Task: estimate the HSE06 hybrid DFT result for a near-interface N vacancy complexed with 2 F atoms at Si$_2$N$_2$O/Si(001) (0.2 Å from interface 1 on the Si side) (remark: one site in one model; includes a wider rearrangement of the stack; not checked against measurements).
Answer: energy required to remove 2 F as free atoms, with the charge staying at 0 10.05 eV

Q: What does HSE06 hybrid DFT give for an O vacancy with 2 F atoms added near the interface between orthorhombic HfO$_2$(100) and amorphous SiO$_2$ (0.3 Å from interface 1, on the orthorhombic HfO$_2$ side) (remark: one site in one model; not checked against measurements)?
A: The energy required to remove 2 F as free atoms, with the charge staying at +2 is 5.74 eV, the energy required to remove 2 F as free atoms, with the charge staying at 0 is 10.35 eV, the binding energy (positive if bound) relative to 2 free F atoms (Fermi level at the VBM of orthorhombic HfO2) is 5.74 eV, the binding energy (positive if bound) relative to 2 free F atoms (Fermi level at mid-gap of orthorhombic HfO2) is 8.84 eV and the binding energy (positive if bound) relative to 2 free F atoms (Fermi level at the CBM of orthorhombic HfO2) is 8.47 eV.

Task: estimate the HSE06 hybrid DFT result for an N vacancy with added 2 F near the interface of SiO2 on GaN(1-100) (0.5 Å into the GaN from interface 1) (remark: one site in one model; includes a wider rearrangement of the stack; not checked against measurements).
Answer: energy required to remove 2 F as free atoms, with the charge staying at +1 9.69 eV

Q: What does HISS give for an O vacancy with added 2 F near the interface of amorphous ZrO2 on amorphous Al2O3 (0.1 Å into the amorphous Al2O3 from interface 1) (remark: one site in one model; its depth differs with its charge; not checked against measurements)?
A: The total binding energy with respect to 2 isolated F atoms (positive = stable), Fermi level at the a-ZrO$_2$ conduction band edge is 11.84 eV.

Task: estimate the r2SCAN meta-GGA result for an O vacancy with 2 F atoms added near the interface between orthorhombic Hf$_{0.5}$Zr$_{0.5}$O$_2$(100) and amorphous SiO$_2$ (in the amorphous SiO$_2$, 1.9 Å away from interface 1) (remark: one site in one model; not checked against measurements).
Answer: energy required to remove 2 F as free atoms, with the charge staying at 0 9.43 eV, binding energy (positive if bound) relative to 2 free F atoms (Fermi level at mid-gap of orthorhombic Hf0.5Zr0.5O2) 9.43 eV and binding energy (positive if bound) relative to 2 free F atoms (Fermi level at the CBM of orthorhombic Hf0.5Zr0.5O2) 9.43 eV

Q: What does HSE06+D3(BJ) give for an S vacancy decorated with 2 F atoms in the interfacial region of amorphous HfO$_2$ on monolayer MoS$_2$ (distance to interface 1 = 1.5 Å, in 1L-MoS$_2$) (remark: one site in one model; the defect moves or rebonds away from this site; includes a wider rearrangement of the stack; not checked against measurements)?
A: The binding energy (positive if bound) relative to 2 free F atoms (Fermi level at the VBM of monolayer MoS2) is 8.70 eV.

Task: estimate the r2SCAN meta-GGA result for an O vacancy with added 2 F near the interface of HfO2/SiO2 on Si(001) (interface 1 (upper Si(001) against SiO$_2$) + 0.1 Å into a-SiO$_2$) (remark: one site in one model; not checked against measurements).
Answer: energy required to remove 2 F as free atoms, with the charge staying at 0 9.77 eV, E$_b$ relative to 2 isolated F atoms (E$_b$ > 0 if bound), E$_F$ at the valence band maximum of Si 9.77 eV, binding energy of 2 F atoms with respect to free atoms, positive for bound, Fermi level at the middle of the Si band gap 9.77 eV and E$_b$(2 F), free-atom reference, positive if bound, E$_F$ at E$_C$(Si) 9.77 eV